At the DFT-PBE level, Ba2Bi3 (Immm, orthorhombic) shows a density of 7.53 g/cm³, a cohesive energy of 3.06 eV/atom and a states at Fermi level of 0.49 per eV per atom.
According to r2SCAN+U+rVV10 fit to orders, Fe3VO6 (Pna2_1, orthorhombic) (transition: Curie) has a Curie-Weiss temperature by the fit to orders of -1142 K.
According to DFT-PBE, CsEuF3 (Pm-3m) has a volume of 22.7 Å³/atom.
At the DFT-r2SCAN level, Mg2SiS4 (Fd-3m, cubic) shows a density of 2.59 g/cm³, an energy above competing phases of 138 meV/atom and a cohesive energy of 4.03 eV/atom.